DFT results

[r2SCAN meta-GGA] Nb2B3 (Cmcm): bulk modulus B = 288 GPa
[r2SCAN meta-GGA] PdCu24Al7 (Imm2): bulk modulus B = 155 GPa
[GGA-PBEsol] Hf3AlC (Cmcm): bulk modulus B = 149 GPa
[r2SCAN+rVV10] KLi2SbS4 (I-42m): bulk modulus B = 30 GPa
[r2SCAN meta-GGA] In31CrO32 (I4mm): bulk modulus B = 96 GPa
[r2SCAN meta-GGA] Ni5Al6 (P-3m1): bulk modulus B = 159 GPa
[r2SCAN+rVV10] 3R-Lu2CCl2: bulk modulus B = 46 GPa
[r2SCAN meta-GGA] LaTaSi (P4/nmm): bulk modulus B = 74 GPa
[r2SCAN meta-GGA] NaScP2S6 (Fdd2): bulk modulus B = 17 GPa
[r2SCAN+rVV10] Sr3Zn2Sb4 (C2/m): bulk modulus B = 42 GPa
[r2SCAN meta-GGA] BaAl11 (I41/amd): bulk modulus B = 70 GPa
[r2SCAN meta-GGA] Zr2V3Si4 (P21/c): bulk modulus B = 176 GPa
[r2SCAN+rVV10] Cu2ZnSnTe3S (Cm): bulk modulus B = 60 GPa
[r2SCAN meta-GGA] Sm2FeIr3 (R-3m): bulk modulus B = 172 GPa
[r2SCAN+rVV10] Ge2Se3 (P21/c): bulk modulus B = 18 GPa
[r2SCAN meta-GGA] Ag13In2 (P-1): bulk modulus B = 97 GPa
[r2SCAN meta-GGA] RhPt3 (I4/mmm): bulk modulus B = 253 GPa
[r2SCAN meta-GGA] NdThCo4 (R3m): bulk modulus B = 97 GPa
[r2SCAN meta-GGA] Ga24OsB7N32 (P1): bulk modulus B = 200 GPa
[GGA-PBEsol] Mg3RhSn (Cmcm): bulk modulus B = 72 GPa
[r2SCAN+U] Ni2NbBO6 (Pnma): bulk modulus B = 194 GPa
[r2SCAN+rVV10] WMo3Se8 (P-6m2): bulk modulus B = 51 GPa
[r2SCAN+U] YGa8V7O24 (P-3m1): bulk modulus B = 212 GPa
[r2SCAN+rVV10] GdAuTe2 (P-421m): bulk modulus B = 49 GPa
[r2SCAN meta-GGA] MnIn17Mo3O36 (P1): bulk modulus B = 166 GPa
[r2SCAN meta-GGA] BaAg2S2 (P-3m1): bulk modulus B = 56 GPa
[r2SCAN+rVV10] luzonite Cu3AsS4: bulk modulus B = 86 GPa
[r2SCAN+U] La4Ti3O12 (R-3): bulk modulus B = 164 GPa
[r2SCAN+U] Gd3CuO6 (Cmc21): bulk modulus B = 134 GPa
[r2SCAN meta-GGA] Fe8Ni (I4/mmm): bulk modulus B = 185 GPa
[r2SCAN meta-GGA] Mg2Ta3WN6 (P63/mcm): bulk modulus B = 292 GPa
[r2SCAN meta-GGA] ScHfSb (P4/nmm): bulk modulus B = 94 GPa